Compound & Symmetry & Theory & Result \\
\hline
ThCo3 & R-3m & r2SCAN & electrons per atom (filled shells, Th 6d) 3.2; band centre from the Fermi level (filled shells, Th 6d) -2.90 eV; electrons per atom (filled shells, Th 5f) 0.7; band centre from the Fermi level (filled shells, Th 5f) -1.78 eV; electrons per atom (filled shells, Co 3d) 7.8; band centre from the Fermi level (filled shells, Co 3d) -2.25 eV \\
CaMn2As2 & P-3m1 & r2SCAN + spin-orbit coupling & magnetic anisotropy constant -0.67 MJ/m³; magnetic anisotropy energy -0.23 meV per magnetic atom \\